First-principles data

According to r2SCAN, B2 GaRu has an electron-phonon coupling strength λ of 0.507 and an electron mean free path at room temperature of 5.905 nm.

At the r2SCAN level, Ag (P = 15 GPa) shows an electron-phonon coupling strength λ of 0.097 and an electron mean free path at room temperature of 69.45 nm. When Ag (Fm-3m) at ambient pressure is measured, the electron–phonon coupling constant is 0.1 (empirical, from tunnelling, Tc and specific heat).